Simulation summary

At the ωB97M-V//ωB97X-D3(BJ) level, gaseous BMe2(SiMe3) (name: dimethyl(trimethylsilyl)borane) shows a B 2p AO contribution to the ionized MO (vertical ionization) of 28 %, a Si 3p AO contribution to the ionized MO (vertical ionization) of 26 %, a C 2p AO contribution to the ionized MO (vertical ionization) of 24 %, a H 1s AO contribution to the ionized MO (vertical ionization) of 13 % and a root-mean-square orbital radius r_rms of the electron removed by vertical ionization of 2.0 Å.